Calculated properties

Within r2SCAN on HSE06 geometries, a vacant oxygen site adjacent to fluorine at the oxygen position (VO–FO) in zircon-type HfSiO4 (charge 0, spin 1/2, about Cs symmetry, nucleus: O with 1 Si at 1.69 Å and 2 Hf at 2.11 to 2.25 Å, 1.69 Å from the atom with the most spin, mean of 2 alike) (remark: this charge is never the stable one) is found to have an eQV_zz/h at the ¹⁷O nucleus of -3.19 MHz and an atomic spin population (Voronoi partitioning) of 0.024 electrons. Tungsten at the hafnium position (WHf) in ferroelectric orthorhombic HfO2 (charge -1, spin 3/2, about C1 symmetry, nucleus: O with 2 Hf at 2.01 to 2.11 Å and 1 W at 2.07 Å, 2.07 Å from the atom with the most spin) was studied in DD-PBE0 on HSE06 geometries (remark: the electron may be partly the host's own; the sign means little, as η is near 1), where its eQV_zz/h at the ¹⁷O nucleus equals -2.33 MHz. Within r2SCAN on HSE06 geometries, sulfur at the oxygen position (SO) in rock salt MgO (charge +3, spin 1/2, about C1 symmetry, nucleus: O with 6 Mg at 2.09 to 2.18 Å, 3.14 Å from the atom with the most spin) (remark: this charge is never the stable one) is found to have an eQV_zz/h at the ¹⁷O nucleus of 1.07 MHz and an atomic spin population (Voronoi partitioning) of 0.024 electrons. Silicon at the aluminum position adjacent to germanium at the aluminum position (SiAl–GeAl) in alpha-Al2O3 (charge +1, spin 1/2, about C1 symmetry, nucleus: O with 3 Al at 1.84 to 1.94 Å and 1 Ge at 2.14 Å, 2.14 Å from the atom with the most spin) was studied in r2SCAN on HSE06 geometries (remark: this charge is never the stable one), where its eQV_zz/h at the ¹⁷O nucleus equals 2.39 MHz and its atomic spin population (Voronoi partitioning) equals 0.078 electrons. Within r2SCAN on HSE06 geometries, selenium at the oxygen position (SeO) in bixbyite In2O3 (charge +1, spin 1/2, about C1 symmetry, nucleus: O with 4 In at 2.13 to 2.27 Å, 3.19 Å from the atom with the most spin) (remark: this charge is never the stable one) is found to have an eQV_zz/h at the ¹⁷O nucleus of -2.00 MHz and an atomic spin population (Voronoi partitioning) of 0.059 electrons. Within r2SCAN on HSE06 geometries, magnesium at the gallium position adjacent to magnesium at the gallium position (MgGa–MgGa) in monoclinic Ga2O3 (charge +1, spin 3/2, on the Ga site with 6 O at a mean 2.00 Å and the Ga site with 6 O at a mean 2.00 Å, about C1 symmetry, nucleus: O with 3 Ga at 1.89 to 2.01 Å, 4.05 Å from the atom with the most spin) is found to have an eQV_zz/h at the ¹⁷O nucleus of -0.54 MHz and an atomic spin population (Voronoi partitioning) of 0.296 electrons. Hafnium at the silicon position adjacent to hafnium at the silicon position (HfSi–HfSi) in α-quartz SiO2 (charge +1, spin 1/2, about C1 symmetry, nucleus: O with 1 Si at 1.62 Å and 1 Hf at 1.93 Å, 2.47 Å from the atom with the most spin) was studied in r2SCAN on HSE06 geometries, where its eQV_zz/h at the ¹⁷O nucleus equals -2.35 MHz and its atomic spin population (Voronoi partitioning) equals 0.094 electrons. Tantalum at the zirconium position adjacent to calcium at the zirconium position (TaZr–CaZr) in monoclinic ZrO2 (charge -2, spin 1/2, about C1 symmetry, nucleus: O with 1 Zr at 1.98 Å, 1 Ta at 2.00 Å and 1 Ca at 2.35 Å, 2.0 Å from the atom with the most spin) was studied in PBEsol on HSE06 geometries (remark: the sign means little, as η is near 1), where its eQV_zz/h at the ¹⁷O nucleus equals -1.42 MHz. Within r2SCAN on HSE06 geometries, Al on Hf's site next to La on Hf's site in HfZrO4 (Pc) (polar orthorhombic phase, Hf and Zr in alternate (001) planes, charge -1, spin 1/2, about C1 symmetry, nucleus: O with 1 Al at 1.88 Å, 1 Zr at 2.28 Å and 1 La at 2.60 Å, with the most spin) (remark: this charge is never the stable one) is found to have an eQV_zz/h at the ¹⁷O nucleus of -9.03 MHz and an atomic spin population (Voronoi partitioning) of 0.584 electrons. Within r2SCAN on HSE06 geometries, chromium at the tin position (CrSn) in rutile SnO2 (P42/mnm, #136) (charge +1, spin 1/2, about D2h symmetry, nucleus: O with 3 Sn at 2.04 to 2.09 Å, 3.79 Å from the atom with the most spin, mean of 4 alike) (remark: the ground state is unsure) is found to have an eQV_zz/h at the ¹⁷O nucleus of 6.44 MHz and an atomic spin population (Voronoi partitioning) of 0.002 electrons. Within PBEsol on HSE06 geometries, technetium at the titanium position (TcTi) in antiferrodistortive SrTiO3 (charge +2, spin 1/2, about C1 symmetry, nucleus: O with 1 Tc at 1.88 Å, 1 Ti at 2.10 Å and 2 Sr at 2.75 to 2.76 Å, 1.88 Å from the atom with the most spin) (remark: some of the distortion may be the host's own; the sign means little, as η is near 1) is found to have an eQV_zz/h at the ¹⁷O nucleus of -2.20 MHz. Within PBEsol on HSE06 geometries, phosphorus at the silicon position adjacent to nitrogen at the oxygen position (PSi–NO) in ZrSiO4 (I41/amd, #141) (charge -1, spin 1/2, about C1 symmetry, nucleus: O with 1 Si at 1.61 Å and 2 Zr at 2.19 to 2.21 Å, 2.21 Å from the atom with the most spin) (remark: this charge is never the stable one; the sign means little, as η is near 1) is found to have an eQV_zz/h at the ¹⁷O nucleus of -2.42 MHz. Fe on Ge's site in rutile GeO2 (P42/mnm) (charge +1, spin 3/2, about D2h symmetry, nucleus: O with 3 Ge at 1.87 to 1.90 Å, 3.44 Å from the atom with the most spin, mean of 4 alike) was studied in r2SCAN on HSE06 geometries, where its eQV_zz/h at the ¹⁷O nucleus equals 7.89 MHz and its atomic spin population (Voronoi partitioning) equals 0.013 electrons. Within r2SCAN on HSE06 geometries, aluminum at the yttrium position (AlY) in bixbyite Y2O3 (charge +1, spin 1/2, on the Y site with 6 O at a mean 2.28 Å, about C1 symmetry, nucleus: O with 3 Y at 2.23 to 2.34 Å, with the most spin) is found to have an eQV_zz/h at the ¹⁷O nucleus of -12.4 MHz and an atomic spin population (Voronoi partitioning) of 0.704 electrons. An oxygen-on-nitrogen antisite adjacent to boron at the silicon position (ON–BSi) in sinoite (Si2N2O) (charge +1, spin 1/2, about C1 symmetry, nucleus: O with 2 Si at 1.61 to 1.66 Å, 2.73 Å from the atom with the most spin) was studied in r2SCAN on HSE06 geometries, where its eQV_zz/h at the ¹⁷O nucleus equals -5.13 MHz and its atomic spin population (Voronoi partitioning) equals 0.025 electrons. Within r2SCAN on HSE06 geometries, a vacant zinc site adjacent to silver at the zinc position (VZn–AgZn) in wurtzite ZnO (charge +1, spin 1, about C1 symmetry, nucleus: O with 1 Ag at 1.89 Å and 2 Zn at 1.92 to 1.93 Å, 3.67 Å from the atom with the most spin) (remark: the ground state is unsure) is found to have an eQV_zz/h at the ¹⁷O nucleus of -9.35 MHz and an atomic spin population (Voronoi partitioning) of -0.001 electrons. Vanadium at the titanium position in rutile (TiO2) (charge -1, spin 1, about D2h symmetry, nucleus: O with 2 Ti at 1.91 to 1.93 Å and 1 V at 2.00 Å, 2.0 Å from the atom with the most spin, mean of 2 alike) was studied in r2SCAN on HSE06 geometries, where its eQV_zz/h at the ¹⁷O nucleus equals -1.42 MHz and its atomic spin population (Voronoi partitioning) equals 0.002 electrons. Manganese at the lanthanum position (MnLa) in hexagonal La2O3 (P-3m1, #164) (charge -1, spin 5/2, about C3v symmetry, nucleus: O with 1 Mn at 2.15 Å and 3 La at 2.33 Å, 2.15 Å from the atom with the most spin) was studied in r2SCAN on HSE06 geometries, where its eQV_zz/h at the ¹⁷O nucleus equals -1.81 MHz and its atomic spin population (Voronoi partitioning) equals 0.082 electrons.